Simulation summary

compound	space group	system	theory	remark	top optical phonon [cm-1]	expt.
C	Fd$\bar{3}$m	under uniaxial strain of +2.4% in the [111] direction, other dimensions fixed	DFT-r2SCAN	without LO-TO splitting	1315	unstrained C (diamond, Fd-3m): highest zone-centre phonon 1332 cm⁻¹ (single crystal, T2g, Raman)